Computed values

1. Rh2SbTe3 (space group Pm): r²SCAN calculated band gap 0.00 eV
2. ZrTi2Au6 (space group C2/m): r²SCAN calculated band gap 0.00 eV